Computed values

tetragonal NiCu2Zn (space group P4/mmm) by RPA@r2SCAN => formation energy -0.13 eV/atom
tetragonal Hf2GaBi3 (space group P-4m2), under biaxial strain of -4.5% in the (001) plane by r2SCAN+SOC => volume 22.6 Å³/atom
rhombohedral LiRuCl6 (space group R-3) by r2SCAN (remark: not the ground state; doubtful) => hole mass (harmonic mean over directions) 2.233 m_e
orthorhombic AuZn (space group Pmma) by r2SCAN => density of states within about 0.4 eV of the Fermi level 0.220 states/eV per atom, Drude plasma energy (mean over directions) 9.609 eV, resistivity times mean free path, ρλ (mean over directions) 8.302 10⁻¹⁶ Ω m²
rhombohedral La2PtAl3 (space group R-3m) by BEEF-vdW => lowest optical phonon at the zone centre (negative if imaginary) 80.16 cm⁻¹
tetragonal ordered NaCaAs0.5P0.5 (space group P-4m2) by r2SCAN (remark: doubtful) => mean electron effective mass 0.64 m_e
AgAuS2 (space group C2/m) by LDA => formation energy -0.10 eV/atom
tetragonal CuInGeS4 (space group I-4) by PBEsol (remark: doubtful) => mean electronic relative permittivity 7.889, long-wavelength refractive index (mean over directions) 2.809